Simulation summary

Compound, Space group, Case, Method, Mean electron effective mass [electron masses]
Pb2GeI6, R-3m, -, rVV10, 0.37
Cs2SeS2, Cmc21, "ε = -3% along [001], all other strain components zero", HSE06, 0.61
MgCu2SiSSe3, Cm, -0.8% biaxial strain in the (001) plane, r2SCAN, 0.19
NaO (sodium peroxide), P63/mmc, -, PBEsol, 0.71